LaOI (R-3m) was studied in r2SCAN+rVV10, where its shear modulus μ equals 18 GPa and its Young's modulus of elasticity equals 46 GPa. Within r²SCAN, Ru2CuBe3 intermetallic (P-3m1, no. 164) (NSP calculation) is found to have a shear modulus μ of 92 GPa and a Young's modulus of elasticity of 242 GPa. BaAg3Ge2 (barium silver germanide) (P6/mmm, no. 191) was studied in r²SCAN, where its shear modulus μ equals 10 GPa and its Young's modulus of elasticity equals 28 GPa. Within PBE, ZrSiSb (P4/nmm) is found to have a shear modulus μ of 82 GPa and a Young's modulus of elasticity of 195 GPa.